First-principles data

Q: What does r2SCAN+SOC give for Ga5IrTa3 (space group P-62m, hexagonal)?
A: The V/N is 15.7 Å³/atom.

Q: What does DFT (PBEsol) give for Al4InP4Sb (space group R3m, rhombohedral) (-3% [11-20] uniaxial strain)?
A: The V/N is 22.6 Å³/atom.